Computed values

Crystal & Space group & Case & Functional & E$_{vac}$ − E$_F$ [eV] \\
\hline
Ti6ZnSb & Pm-3 & (111) surface & r²SCAN & 3.62 \\